{"compound": "wurtzite AlN", "space_group": "P6_3mc", "system": "complex formed by interstitial hydrogen and substitutional boron on the aluminum site (H(i)–B(Al)), charge -1, atom: Al with 1 H at 1.83 Å, 4 N at 1.90 to 1.92 Å and 1 B at 2.47 Å, 1.8 Å from the defect", "method": "PBEsol ΔSCF on r2SCAN geometries", "remark": "such values missed their lab check, which had only other elements", "Al 2p XPS chemical shift relative to the defect-free host [eV]": -0.43}